First-principles data

the O-covered Ni–Cu–Ni(111) surface under a strain of +2% was studied in the mean of r²SCAN and BEEF-vdW (remark: may be unconverged), where its change in work function at 1/4 ML equals 0.77 eV. the +3.6%-strained Ni/Cu/Co(0001) surface (one Ni layer) with adsorbed oxygen was studied in r²SCAN (our DFT code) (remark: may be unconverged), where its change in work function at 1/4 ML equals 0.71 eV. Within r²SCAN (our DFT code), oxygen on a monolayer of Re on Ru on Pd(111) at -4.9% strain (remark: may be unconverged) is found to have a change in work function at 1/4 ML of 0.10 eV. Within r²SCAN (our DFT code), O/Hf(0001) (remark: may be unconverged) is found to have a change in work function at 1/4 ML of -0.18 eV. Within r²SCAN (our DFT code), the -4.9%-strained Re/Ni/Pd(111) surface (one Re layer) with adsorbed oxygen (remark: may be unconverged) is found to have a change in work function at 1/4 ML of -0.10 eV. Within the mean of r²SCAN and BEEF-vdW, the -3.5%-strained Re/Ir/Pd(111) surface (one Re layer) with adsorbed oxygen (remark: may be unconverged) is found to have a change in work function at 1/4 ML of 0.04 eV. oxygen on a monolayer of V on Ru(0001) was studied in HSE06 (VASP) (remark: may be unconverged), where its change in work function at 1/4 ML equals -0.15 eV.